When a Si–Ti defect pair (SiAl–TiAl) in wurtzite aluminum nitride (charge +1, spin 1/2, about C1 symmetry, nucleus: Al with 4 N at 1.88 to 1.90 Å, 3.02 Å from the atom with the most spin) is calculated with r²SCAN on HSE06 geometries (remark: the isotropic part lacks core polarization), the isotropic ²⁷Al hyperfine coupling a is 16.9 MHz and the axial ²⁷Al hyperfine coupling b (A∥ = a + 2b) is 0.67 MHz.
When Re on Si's site in zinc-blende SiGe (F-43m) (an ordered alloy, charge +1, spin 1, about Td symmetry, nucleus: Si with 4 Ge at 2.40 to 2.41 Å, 3.96 Å from the atom with the most spin, mean of 12 alike) is calculated with hybrid DFT (HSE06) (remark: a mean over unlike nuclei or directions; the isotropic part lacks core polarization), the isotropic ²⁹Si hyperfine coupling a is -13.3 MHz and the axial ²⁹Si hyperfine coupling b (A∥ = a + 2b) is -1.33 MHz.